Computed values

Task: estimate the r2SCAN molecular dynamics result for one impact of a neutral 25 eV Ar atom on H-saturated Si(111) (one H per top Si) after 5.2 nm⁻² of exchange, Br replacing H (incident along the normal, aimed at a point 0.1 Å from the highest Si atom, on a line that passes 0.11 Å from H 1.5 Å above the top and 0.10 Å from Si at the top, slab at 0 K, depths below the host's highest atom, negative above it) (remark: one trajectory, not a mean).
Answer: shortest projectile–atom distance in the 1.2 fs snapshot 2.95 Å, shortest projectile–atom distance in the 7.1 fs snapshot 2.31 Å, shortest projectile–atom distance in the 13 fs snapshot 1.74 Å, shortest projectile–atom distance in the 19 fs snapshot 1.34 Å, shortest projectile–atom distance in the 22.1 fs snapshot 1.27 Å and shortest projectile–atom distance in the 26.5 fs snapshot 2.04 Å

Task: estimate the r2SCAN+rVV10 result for a short-circuited capacitor of tetragonal P4mm PbTiO3 (001) between a SrO-terminated SrRuO3(001) bottom electrode and a Pt(001) top electrode (17 cation planes thick, ending in TiO2, cubic perovskite SrRuO3 and fcc Pt strained to fit the film, abrupt single-domain model, polarized away from the top interface, reached by spontaneous reversal from the opposite polarity, planes counted from the interface that the polarization points away from) (remark: not checked against measurements).
Answer: layer-resolved density of states at E_F for cation layer 7 7.9e-06 per eV per cation, layer-resolved density of states at E_F for cation layer 8 1.6e-05 per eV per cation, layer-resolved density of states at E_F for cation layer 9 0.00010 per eV per cation, layer-resolved density of states at E_F for cation layer 10 0.00014 per eV per cation, layer-resolved density of states at E_F for cation layer 11 0.0071 per eV per cation and layer-resolved density of states at E_F for cation layer 12 0.0010 per eV per cation

Q: What does HSE06-D3//r2SCAN+rVV10 give for Hf(NEtMe)4 adsorbed on bare MgO(100) (coverage 0.71 per nm², intact) (remark: not checked against measurements)?
A: The adsorption energy, negative when adsorption is favourable is -2.32 eV.

Q: What does RPBE//r2SCAN+rVV10 give for the reaction SiH4(g) + H* → SiH3* + H2(g) (exchange with a surface group; the molecule's H atom bonds to the surface group's H atom, and the rest of the molecule stays on the surface) at a surface P atom on H-covered InP(001)-2×2 (one H on each dimer, 1.39 nm² cell) (remark: not checked against measurements)?
A: The reaction energy after desorption of the gaseous product, relative to the separated reactants is 0.08 eV, the reaction energy for the lowest-energy site found, between separated reactants and separated products is -0.11 eV and the product-complex energy relative to the separated reactants (products adsorbed, not yet desorbed) is 0.08 eV.

Q: What does RPBE on r2SCAN geometries give for Li_{i} in HfC (space group #225) (remark: not checked against measurements)?
A: The heat of solution of Li from bulk lithium is 3.64 eV.

Q: What does r2SCAN-D4//rev-vdW-DF2 give for the sublimation 1/2 Pb2(hmds)2(OiPr)2(s) → PbC9H25NOSi2(g) (molecular crystal, space group P-1, 1 formula unit per primitive cell) (remark: the same calculation in rev-vdW-DF2 missed its lab check on differences between like compounds)?
A: The energy of sublimation in the static-lattice approximation is 151.6 kJ mol⁻¹ and the subl. enthalpy (298 K) is 148.0 kJ mol⁻¹.

Task: estimate the DD-RSH-CAM result for In_{Ga} in luzonite Ga3AlAs4 (an ordered alloy).
Answer: shortest In–As bond length, q = 0 2.58 Å and displacement of In from the lattice site in charge state 0 0.00 Å

Q: What does HSE06 hybrid DFT give for interstitial Ag in rutile MgF2 (space group P42/mnm) (remark: the guest may have taken a host atom's site)?
A: The shortest Ag–F bond length, q = +2 is 1.99 Å, the shortest Ag–F bond length, q = +1 is 2.14 Å and the shortest Ag–F bond length, q = -1 is 2.43 Å.

Task: estimate the optB86b-vdW result for monolayer SnS2 on a polar monolayer of CuBiP2S6 (√3×√3 on 1×1 cells, rotated by 30°, the polar layer strained to fit, the polar layer's dipole towards SnS2, which lies on its side with the Cu) (remark: not checked against measurements; this method probably binds layers somewhat too strongly).
Answer: interlayer cohesive energy 20.40 meV/Å²

Task: estimate the PBE0-D3(BJ)//ωB97X-D3(BJ) result for the gas-phase oxidative addition Rh(hfac)(CO)2 + Si2H6 → Rh(SiH3)2(hfac)(CO)2, hfac = 1,1,1,5,5,5-hexafluoropentane-2,4-dionate (hfac: hexafluoroacetylacetonate) (remark: the same calculation in ωB97M-V missed its lab check on activation energies).
Answer: activation enthalpy ΔH‡ at 298 K for the singlet pathway from isolated reactants 65.2 kJ mol⁻¹

Task: estimate the DD-PBE0 on HSE06 geometries result for the (Al_{Zr}–Si_{Zr}) defect complex in m-ZrO2 (charge 0, spin 1/2, about C1 symmetry, nucleus: Al with 6 O at 1.87 to 2.02 Å, part of the defect, 4.98 Å from the atom with the most spin) (remark: a lower, rearranged state exists).
Answer: quadrupole coupling constant C_Q(²⁷Al) 5.84 MHz and spin density integrated over the atom's Voronoi cell 0.000 electrons

Q: What does PBE0-D3(BJ)/SMD//B3LYP-D4 with no outer waters give for [Pt(OH)4(H2O)2](aq) + C5H8O2(aq) = [Pt(C5H7O2)(OH)3(H2O)2](aq) + H2O (ligand, in any protonation state: acetylacetonate) (remark: not checked against measurements, and ωB97M-V/SMD's mean absolute error on binding constants is 9.3 log units)?
A: The log K value for the reaction at 25 °C is 8.5.

Q: What does HSE06 on r2SCAN geometries give for a Zn atom (bonded to 4 O; 3.58 Å from the defect) at an O vacancy holding two H (charge 0; as two H on metals; the missing O was bonded to 2 Ga and 1 Zn; nearest metals Ga at 1.7 Å, Ga at 2.9 Å, Ga at 3.1 Å, Zn at 3.6 Å and Ga at 3.7 Å) in amorphous Ga-Zn-O with Ga:Zn = 1:1 (remark: such values missed their lab check; a learned potential made the glass; includes a lasting rearrangement of the glass)?
A: The C_Q (e²qQ/h) of ⁶⁷Zn is 11.2 MHz.

Q: What does r2SCAN meta-GGA give for an O atom (bonded to 2 Ga and 1 Zn; 2.79 Å from the defect) at an O vacancy (charge +2; the missing O was bonded to 1 In and 2 Ga; nearest metals Ga at 2.4 Å, In at 2.5 Å, Ga at 2.5 Å, Zn at 2.9 Å and Zn at 3.3 Å) in amorphous InGaZnO_x (In/Ga/Zn molar ratio 1/3/2) (remark: such values missed their lab check; a learned potential made the glass)?
A: The nuclear quadrupole coupling constant C_Q of ¹⁷O is 3.84 MHz and the EFG tensor asymmetry is 0.56.

Task: estimate the HSE06//r2SCAN+rVV10 result for the reaction 1/2 O2(g) → O(surface) on Cl-terminated Ge(100)-(2×1) (one Cl on each dimer atom) after adsorption of 18.8 O per nm² (1.28 nm² cell) (remark: r2SCAN+rVV10 missed its lab check on metals; a rebuilt layer, which a real surface needn't reach).
Answer: average reaction energy from zero to this coverage -2.37 eV and mean energy change of the reaction on going from 12.5 nm⁻² to this coverage -2.34 eV

Q: What does r2SCAN on HSE06 geometries give for Si_{i} in zinc-blende SiC (3C polytype, charge +2, spin 1, about C3v symmetry, nucleus: Si with 4 C at 1.81 to 2.00 Å and 1 Si at 2.40 Å, 2.4 Å from the atom with the most spin, mean of 3 alike) (remark: the ground state is unsure; the cell is far too small for this state)?
A: The spin density integrated over the atom's Voronoi cell is 0.045 electrons.